Calculated properties

Formula	Symmetry	System	Theory	Magnetic moment per atom [μ_B/atom]
NbNiSi₂ (100)	P4/nmm	film thickness 7.1 Å	r²SCAN	0.03